Q: What does r²SCAN give for a (101)-oriented surface of tetragonal GdFe₂B₂ (No. 139) (10.0 Å thick) (remark: doubtful: this method may have relaxed the cell to another structure than the given one)?
A: The net magnetization is 1.99 Bohr magnetons per atom.

Q: What does HISS give for a (110)-oriented surface of monoclinic Sr₂Zr₃O₈ (No. 12) (11.2 Å thick)?
A: The calculated E_g^dir is 6.065 eV.

Task: estimate the HSE06 result for a (001)-oriented surface of cubic MgS₂ (No. 205) (15.2 Å thick).
Answer: conduction band minimum below the vacuum level 2.68 eV

Task: estimate the PBEsol result for a (001) thin film of NiCuTe (about 12 Å thick, orientation given in the ordered crystal's axes, with iron in place of the outermost copper).
Answer: WF 4.18 eV

Task: estimate the r2SCAN+rVV10+SOC result for As_Sn (site 3 of 4) in monoclinic NiAuSn₆ (No. 12) (substituted fraction x = 1/24) (remark: doubtful: it includes the strain energy of another functional's geometry).
Answer: energy of substitution -0.11 eV

Q: What does r²SCAN give for trigonal Cs₂PdTeO₆ (No. 164)?
A: The calculated largest energy gap near the Fermi level is 2.415 eV and the calculated energy gap between occupied and unoccupied states is 2.415 eV.

Task: estimate the r²SCAN result for the (100) surface of CeIrGe3 (I4mm) (4.4 Å film).
Answer: net magnetization 0.11 Bohr magnetons per atom

Task: estimate the MACE-MPA-0 (machine-learned potential) result for tetragonal TiV₃Rh₄ (No. 139).
Answer: elastic Debye temperature θ_D 396.5 K

Q: What does r²SCAN give for hexagonal Zr₃NiLiCuAl₃ (No. 190)?
A: The formation energy is -0.43 eV/atom.

Task: estimate the r²SCAN result for Sb substituting for Se (site 3 of 4) in SnGeSe4 (P1) (1 in 24).
Answer: unit-cell edge length a 6.680 Å, b lattice parameter 6.572 Å, length of lattice vector c 8.387 Å, avg. dopant–NN distance (2 neighbors) 2.744 Å and relative change in volume per atom -1.394 %

Task: estimate the BEEF-vdW result for P substituting for As (site 2 of 3) in La2RuNi3As4 (C222) (1 in 12).
Answer: density of states within about 0.4 eV of the Fermi energy 0.590 states/eV per atom

Q: What does HSEsol give for a (010)-oriented surface of monoclinic In₂ZrTe₃ (No. 12) (12.8 Å thick)?
A: The valence band maximum below the vacuum level is 4.73 eV.

Q: What does r2SCAN+SOC give for a (110)-oriented surface of tetragonal TaNb₂W₃ (No. 123) (6.8 Å thick)?
A: The surface energy per unit area is 3.05 J/m².

Task: estimate the HSE06 result for a (100)-oriented surface of tetragonal ordered Ga₀.₈Al₀.₂Sb (No. 119) (4.3 Å thick).
Answer: calculated energy band gap 1.52 eV
In the lab, Ga0.8Al0.2Sb (alloy, F-43m) shows a band gap of 0.94 eV (300 K, cast ingot, p-type 8.6e17 to 2.8e18 cm-3, optical).

Task: estimate the r²SCAN result for a (100)-oriented surface of monoclinic Pb₃SSeTe (No. 12) (19.5 Å thick).
Answer: conduction band minimum below the vacuum level 3.86 eV

Task: estimate the PET-OMAD-S (machine-learned potential) result for a (010)-oriented surface of orthorhombic CsRbPdSe₂ (No. 44) (11.4 Å thick).
Answer: surface energy per unit area 0.38 J/m²

Q: What does rev-vdW-DF2 give for a (001)-oriented surface of monoclinic CaMg₂Cu₂ (No. 12) (10.0 Å thick)?
A: The density of states within about 0.2 eV of the Fermi energy is 0.441 states/eV per atom.

Task: estimate the PBEsol result for C_N (next to 6 Nb) in hexagonal Nb₃MoN₄ (No. 187) (substituted fraction x = 1/16).
Answer: energy of substitution 1.17 eV

Task: estimate the mBEEF result for a (101̄0)-oriented surface of rhombohedral LiAuH₂ (No. 166) (9.1 Å thick).
Answer: valence band maximum below the vacuum level 4.50 eV

Task: estimate the PBEsol result for orthorhombic Cs₂HgClBr₃ (No. 71).
Answer: lowest optical phonon frequency at Γ (imaginary shown as negative) 29.07 cm⁻¹

Q: What does r²SCAN give for Ta_Ge in A15 Mo₃Ge (substituted fraction x = 1/8)?
A: The unit-cell edge length a is 4.956 Å, the avg. dopant–NN distance (12 neighbors) is 2.807 Å and the relative change in volume per atom is 1.340 %.

Task: estimate the AM05 result for neutral La_Ba in rhombohedral Ba₃MgLa₃Se₈ (No. 166) (cell size N_atoms = 30).
Answer: density of states within about 0.4 eV of the Fermi energy 0.275 states/eV per atom

Q: What does HISS give for the (001) surface of Sr2Pt2Al3 (C2/m) (19.4 Å film)?
A: The calculated energy band gap is 0.00 eV.

Q: What does r²SCAN give for the (001) surface of Lu2Pt (Pnma) (12.7 Å film)?
A: The average nearest-neighbor distance ⟨d_NN⟩ is 2.743 Å, the z_max − z_min of the slab's atomic positions is 11.38 Å and the shortest nearest-neighbor distance is 2.660 Å.

Q: What does GFN1-xTB (tight binding) give for Cu substituting for Ti in corundum-type Ti2O3 (R-3c) (1 in 16)?
A: The density of states within about 0.4 eV of the Fermi energy is 1.434 states/eV per atom.

Q: What does OFR2 give for As_Pt in L12 PtNi₃ (substituted fraction x = 1/8) (remark: doubtful: it includes the strain energy of another functional's geometry)?
A: The energy of substitution is -0.16 eV.

Q: What does r²SCAN give for Bi_S in roquesite (CuInS₂) (substituted fraction x = 1/16)?
A: The energy of substitution is 2.41 eV.

Q: What does HSEsol give for a (001)-oriented surface of celestite (SrSO₄) (10.3 Å thick)?
A: The conduction band minimum below the vacuum level is 1.37 eV.

Q: What does HSE06 give for a neutral H interstitial in Ag2SnGeBr6 (R3) (40-atom cell, from the pure elements) (remark: doubtful: it includes the strain energy of another functional's geometry)?
A: The formation enthalpy is 1.76 eV.

Q: What does r2SCAN+SOC give for Pd_Au (site 2 of 3) in orthorhombic La₂Au₄Ga₃Al (No. 21) (substituted fraction x = 1/12)?
A: The density of states within about 0.4 eV of the Fermi energy is 0.479 states/eV per atom.

Task: estimate the AM05 result for a (100)-oriented surface of orthorhombic MgHg₄SeTe₄ (No. 44) (9.1 Å thick).
Answer: calculated energy band gap 1.03 eV

Task: estimate the GW (G0W0@r2SCAN) result for neutral Vac_O (3-fold site) in monoclinic Al₂O₃ (No. 8) (cell size N_atoms = 30).
Answer: calculated largest energy gap near the Fermi level 6.617 eV and calculated energy gap between occupied and unoccupied states 6.617 eV
When undoped Al2O3 (phase not stated) is measured, the band gap is 8.8 eV (direct).